Computed values

formula	space group	theory	surface energy [J/m²]
HgBeTe₂(103) surface	#122	r²SCAN	0.4
Fe₂Pd₅(201) surface	#15	r²SCAN	1.6